* Li3ScB2O6 [P21/c, no. 14], F on the O site (site 3 of 3), 1 in 24: DFT-r2SCAN lattice constant a 4.769 Å, lattice constant b 5.955 Å, lattice constant c 9.442 Å, mean distance from the doped site to its nearest neighbour 1.461 Å, change in volume per atom 1.321 %
* PdCuZn2 [Fm-3m, no. 225]: DFT-r2SCAN lattice constant a 5.971 Å
* MgCdS2 [R3m, no. 160]: DFT-r2SCAN lattice constant a 4.081 Å, lattice constant c 40.00 Å
* NaCuZr2F11 [P-1, no. 2]: DFT-r2SCAN lattice constant a 5.435 Å, lattice constant b 5.785 Å, lattice constant c 7.649 Å
* Ca3Mg4Ge4 [C2/m, no. 12], Zn on the Ge site (6-fold site), 1 in 12: DFT-r2SCAN lattice constant a 8.637 Å, lattice constant b 14.93 Å, lattice constant c 4.485 Å, mean distance from the doped site to its 6 nearest neighbours 2.719 Å, change in volume per atom 0.396 %
* alpha-LaB3O6, S on the O site (site 1 of 3), 1 in 36: DFT-HSE06 lattice constant a 10.17 Å, lattice constant b 8.194 Å, lattice constant c 6.704 Å, mean distance from the doped site to its 2 nearest neighbours 1.868 Å, change in volume per atom 3.324 %
* Cu2CdGeSe2Te2 [C2, no. 5], Ga on the Ge site, 1 in 4: DFT-r2SCAN lattice constant a 12.96 Å, lattice constant b 5.969 Å, lattice constant c 5.952 Å, mean distance from the doped site to its 4 nearest neighbours 2.524 Å, change in volume per atom -0.200 %
* ScHfIr2 [I4/mmm, no. 139]: DFT-r2SCAN lattice constant a 4.416 Å, lattice constant c 6.967 Å, density 14.86 g/cm³, mean distance to the nearest neighbour 2.812 Å, shortest distance between two atoms 2.812 Å
* VRuFePt [Pmmm], Pd substituting for Pt, 1 in 8: DFT-r2SCAN (remark: doubtful) lattice constant a 3.591 Å, lattice constant b 3.820 Å, lattice constant c 3.984 Å, mean distance from the doped site to its 12 nearest neighbours 2.688 Å, change in volume per atom -0.040 %
* SrAgCu [I-4m2, no. 119]: DFT-r2SCAN lattice constant a 4.329 Å, lattice constant c 15.80 Å
* Ca5Ir3O12 [P-62m, no. 189], Na on the Ir site, 1 in 6: DFT-r2SCAN lattice constant a 9.417 Å, lattice constant c 3.228 Å, mean distance from the doped site to its 6 nearest neighbours 2.271 Å, change in volume per atom 1.260 %
* FeC6N6H8O2 [C2/m, no. 12]: rVV10 lattice constant a 12.07 Å, lattice constant b 7.451 Å, lattice constant c 6.367 Å